Calculated properties

[r2SCAN+rVV10] clean (110) surface of tungsten, reaction Mo(CO)6 → Mo(CO)5* + CO* at a full inhibitor layer of benzenethiol (bound by PhSH → C6H5* + S* + ½ H2; 2.0 per nm²), in-plane cell area 1.48 nm²: reacting Mo···C separation at the transition state = 2.24 Å, reacting C···W separation at the transition state = 2.95 Å
[r2SCAN+rVV10] clean (110) surface of molybdenum, reaction Mo(CO)6 → Mo(CO)5* + CO* at a full inhibitor layer of butyl(dimethylamino)dimethylsilane (bound by SiMe2(nBu)(NMe2) → SiC8H20N* + ½ H2; 2.0 per nm²), less one molecule per cell,, in-plane cell area 1.54 nm²: shorter of the two Mo-C distances involved in the reaction at the transition state = 2.43 Å, longer reacting Mo-C distance at the transition state = 2.86 Å, reacting Mo-Mo distance at the TS = 2.75 Å